crystal & space group & system & method & remark & result \\
\hline
FeCo6Ni2 & C2/m, No. 12 & - & EAM (force field) & - & volume 11.1 Å³/atom \\
Ta7Mo & R-3m & neutral Ta vacancy (next to 14 Ta), 32-atom cell, Mo-rich & DFT (PBEsol) & - & defect formation energy 3.46 eV \\
TaCoSi & Pnma, No. 62 & neutral Co(Ta) center, 24-atom cell, chemical potentials of the pure elements & AM05 & doubtful: it includes the strain energy of another functional's geometry & defect formation energy 2.19 eV \\
TiNb3C2N2 & I4/mmm & - & OFR2 & - & calculated band gap 0.00 eV \\